Calculations on a Mn_i center in Zr4N3 (C2/m) with r2SCAN meta-GGA yield a binding energy of a single interstitial Mn atom of -4.13 eV, a V(host + one Mn atom) − V(host) of 12.7 Å3 and a net cell magnetic moment change ΔM for one added Mn atom of 0.00 μ_B.